Within ωB97M-V/SMD//B3LYP-D4 with no outer waters, the Mn(C2H4O7P2)(H2O)4²⁻ ion in water solution (octahedral, sextet, ligand bound by 2 phosphoryl O, protonated at alcohol O; ligand, in any protonation state: 1-hydroxyethane-1,1-diphosphonate) is found to have a Wiberg bond order from Mn to the ligand's phosphoryl O of 0.21, a lowest Wiberg bond order from Mn to water of 0.13 and a highest Wiberg bond order from Mn to water of 0.14.